NaNiZrF7 (Cmcm)
functional: PBE+U
highest spin moment of any atom: 1.860 μB